{"formula": "SnRu5Ti4 (110) surface", "sg": "P4/mmm, no. 123", "case": "film 6.5 angstroms in thickness", "xc": "HISS", "electronic DOS in a window of about ±0.2 eV centered on the Fermi energy [states/eV per atom]": 0.415}
{"formula": "CrPt6In", "sg": "P4/mmm", "case": "Sn substituting for In, 1 in 4", "xc": "PBEsol", "electronic DOS in a window of about ±0.4 eV centered on the Fermi energy [states/eV per atom]": 0.918, "spin polarization P close to the Fermi level [%]": 45.19, "M_tot per cell [μB]": 9.843, "maximum spin magnetic moment on a single atom [μB]": 2.553}
{"formula": "Y2MgCa", "sg": "P4mm, no. 99", "case": "cadmium-for-calcium substitution, 1/8 substitution", "xc": "r2SCAN", "lattice constant a [Å]": 3.616, "lattice parameter c [Å]": 9.749, "average distance from the dopant site to its 12 nearest neighbors [Å]": 3.512, "per-atom volume change ΔV/V0 [%]": -2.382}
{"formula": "ordered Ta0.875Nb0.125", "sg": "I4/mmm, no. 139", "xc": "r2SCAN", "electronic DOS in a window of about ±0.4 eV centered on the Fermi energy [states/eV per atom]": 1.292}
{"formula": "Ga3ZnCo4 (110) surface", "sg": "P4/mmm, no. 123", "case": "film 8.0 angstroms in thickness", "xc": "PBEsol", "surface energy σ [J/m^2]": 1.96}
{"formula": "GaCoZr4", "sg": "P4/mcc, no. 124", "case": "neutral zirconium-on-gallium antisite, 24-atom supercell", "xc": "LDA", "electronic DOS in a window of about ±0.4 eV centered on the Fermi energy [states/eV per atom]": 1.226}
{"formula": "TaAu3SeS3", "sg": "R3m, no. 160", "xc": "HSE06", "incompressibility [GPa]": 34}
{"formula": "aluminium (110) surface", "sg": "I4/mmm, no. 139", "case": "film 10.0 angstroms in thickness", "xc": "AM05", "remark": "doubtful", "electronic DOS in a window of about ±0.2 eV centered on the Fermi energy [states/eV per atom]": 0.411}
{"formula": "In3Ga2P2As3", "sg": "Cm", "case": "(010) surface, 6.2 Å film", "xc": "LDA", "ionization potential [eV]": 5.24}
{"formula": "Cu3AgTi2 (11-20) surface", "sg": "P3m1, no. 156", "case": "film 6.7 angstroms in thickness", "xc": "HSE06", "work function Φ [eV]": 3.87}
{"formula": "In7AsSb6", "sg": "Cm, no. 8", "case": "lead-for-indium substitution (site 7 of 7), 1/21 substitution", "xc": "r2SCAN", "lattice constant a [Å]": 7.986, "unit cell dimension b [Å]": 4.609, "lattice parameter c [Å]": 26.46, "average distance from the dopant site to its 4 nearest neighbors [Å]": 2.915, "per-atom volume change ΔV/V0 [%]": 1.010}
{"formula": "PtLaAs", "sg": "P63/mmc, no. 194", "case": "neutral platinum-on-arsenic antisite, 36-atom supercell", "xc": "r2SCAN", "mean outward displacement of first-shell atoms from the defect site [Å]": 0.080, "maximum host-atom displacement Δr_max [Å]": 0.097}